[transition-state theory on r2SCAN+rVV10] amorphous SiO2 surface bearing 4.1 OH groups per nm², reaction [C2H3O2]* + Mo(PhEt)2 → [C2H3O2]Mo(PhEt)* + PhEt (Mo(PhEt)2 = bis(ethylbenzene)molybdenum) at a full inhibitor layer of acetic acid (bound by AcOH + OH* → C2H3O2* + H2O; 3.4 per nm²), 1.45 nm² supercell, gas pressure 10 Pa (remark: not checked against measurements; one patch of a glass that a learned potential made; the separated products may be too high; the slab has a lower form; with estimated vibrations): EA (Arrhenius) for volatile product desorption at 250 °C = 0.46 eV, log10(ν_des / s⁻¹) of the gaseous product at 250 °C = 16.2, log10 of the first-order rate constant for desorption of the gaseous product in s⁻¹ at 250 °C = 11.8